amorphous Ga-Zn oxide (Ga:Zn = 1:5), O atom (bonded to 4 Zn; 3.41 Å from the defect) at an O vacancy holding one H (charge +1; as H on metal; the missing O was bonded to 1 Ga and 3 Zn; nearest metals Zn at 1.7 Å, Zn at 2.1 Å, Zn at 2.2 Å, Ga at 3.0 Å and Zn at 3.4 Å)
functional: HSE06 on r2SCAN geometries
remark: such values missed their lab check; a learned potential made the glass
oxygen-17 quadrupolar coupling C_Q: -1.61 MHz

cubic Y2O3 in Ia-3, Al(Y)-Si(Y), charge 0, spin 1/2, on the Y site with 6 O at a mean 2.28 Å and the Y site with 6 O at a mean 2.28 Å, about C1 symmetry, nucleus: O with 4 Y at 2.22 to 2.30 Å, 4.18 Å from the atom with the most spin
functional: r2SCAN on HSE06 geometries
remark: this charge is never the stable one; in a test radical the isotropic part was over 25% off the all-electron value
¹⁷O hyperfine coupling (A_xx + A_yy + A_zz)/3: -16.3 MHz
¹⁷O anisotropic hfi parameter (A∥ − a)/2: -2.99 MHz

single Al self-adatom on Al(111) under 1.5% biaxial compression
functional: r2SCAN+rVV10
remark: not checked against measurements
lowest-barrier direction's hop activation energy: 0.036 eV

SnF4 in its bulk form in I4/mmm, etch reaction SnF4(s) + 4 HI(g) → SnI4(g) + 4 HF(g)
functional: ωB97M-V//r2SCAN+rVV10
remark: only r2SCAN+rVV10 has a lab check's verdict
energy of the overall reaction per atom removed: -0.63 eV